According to DFT (r2SCAN), Y2ZnSi3 in Imm2 has an optical reflectivity R at 450 nm of 50 %, an optical reflectivity R at 550 nm of 53 %, an optical reflectivity R at 633 nm of 53 % and an optical reflectivity R at 650 nm of 54 %.

At the DFT (r2SCAN) level, rhombohedral Ca2LaO6Sb in R-3 shows a C11 of 239 GPa, a C12 of 106 GPa, a C13 of 72.0 GPa, a C33 of 190 GPa, a C44 of 59.9 GPa and a C14 of -9.6 GPa.